First-principles data

MgCd2Hf3N6 (P31m); hybrid DFT (HSE06); mean atomic volume 13.2 A^3/atom
monoclinic La$_2$CoRh$_3$Pt$_6$ (C2/m, No. 12); DFT (r2SCAN) (remark: not the ground state); mean atomic volume 18.0 A^3/atom
Pd5Ag3 (Cmmm); EAM (force field); mean atomic volume 15.4 A^3/atom
orthorhombic TaCoTe$_5$ (Cmcm, No. 63); r2SCAN+rVV10; mean atomic volume 26.0 A^3/atom